BaSrAu₂S₂F₂ [P4mm] / DD-r2SCANH / calculated minimum direct energy gap 1.607 eV
tetragonal perovskite barium metatitanate, [100]–[001] shear strain: +3.6% / MN15 / calculated minimum direct energy gap 5.647 eV / median optical transition energy 10.77 eV [measured: unstrained BaTiO3 (tetragonal, P4mm): smallest direct gap = 3.13 eV (single crystal, 298 K, from k^2 extrapolation, optical absorption edge)]